crystal  case  theory  remark  elastic stiffness constant C44 [GPa]  elastic stiffness constant C55 [GPa]  elastic stiffness constant C66 [GPa]
polar orthorhombic (Pca21) ZrO2 with Y on 6.25% of the cation sites and compensating vacancies on 1.56% of the O sites  cell and ions relaxed to zero stress, single Zr30Y2O63 SQS cell, single-domain state, 1 along the long axis, 3 along P measured from the fluorite phase  r2SCAN+rVV10  not checked against measurements  82  77  111